With WC, we obtain for the (010) facet of thenardite (disodium sulfate) (space group Fddd) (4.8 Å film) (remark: doubtful: it includes the strain energy of another functional's geometry) a surface energy of 0.3 J/m2.
With PBE, we obtain for hafnium silicon telluride(100) surface (space group P4/nmm) (5.5 Å film) a surface energy of 1.4 J/m2.
With PBEsol, we obtain for the (001) surface of Cs2O (space group Pnnm) (8.4 Å film) a surface energy of 0.2 J/m2.
Calculations on scheelite calcium wolframate(001) surface (8.6 Å film) with PBEsol (remark: doubtful: it includes the strain energy of another functional's geometry) yield a surface energy of 0.6 J/m2.
Calculations on ZrRe₂(101̄0) surface (space group P6₃/mmc) (9.2 Å film) with PBE yield a surface energy of 2.7 J/m2.
With LDA, we obtain for the (001) surface of Ti2NbN3 (space group I4/mmm) (6.4 Å film) (remark: doubtful: it includes the strain energy of another functional's geometry) a surface energy of 2.0 J/m2.
With PET-OMAD-S (machine-learned potential), we obtain for RuCuAl₂(110) surface (space group P4/mmm) (8.7 Å film) a surface energy of 1.8 J/m2.
With PBEsol, we obtain for AuGaAl(110) surface (space group P4mm) (12.9 Å film) a surface energy of 0.8 J/m2.
With EAM (force field), we obtain for fcc palladium(111) surface (9.1 Å film) a surface energy of 1.2 J/m2. In the lab, Pd (fcc, Fm-3m) shows a mean surface energy of 2.1 J/m².
With MACE-MPA-0 (machine-learned potential), we obtain for ordered W₀.₆Mo₀.₄Si₂(001) surface (space group Fmmm) (11.3 Å film) a surface energy of 2.2 J/m2.
Calculations on ordered AlP₀.₅As₀.₅(112̄0) surface (space group P3m1) (3.9 Å film) with LDA yield a surface energy of 0.8 J/m2.
With PBEsol, we obtain for fcc cobalt metal(110) surface (9.8 Å film) (remark: doubtful: it includes the strain energy of another functional's geometry) a surface energy of 3.4 J/m2. Experiment gives Co (Fm-3m) a mean surface energy of 2.282 J/m² (high temperature, near melting point).